- Mo(110), with half a layer of O in threefold hollows (2×1), O atom (in C4H10AlO; bonded to C and Al, and to Mo of the surface) of reacted AlMe2(OiPr) (split into C4H10AlO (on Mo and O) and CH3 (on Mo)), coverage 0.89 per nm²: PBEsol ΔSCF on r²SCAN+rVV10 geometries (remark: not checked against measurements; other products may be lower) core-level O 1s binding-energy shift (relative to O bonded to C and Al in gaseous AlMe2(OiPr), after adding the adsorbate-free surface's work function) 0.04 eV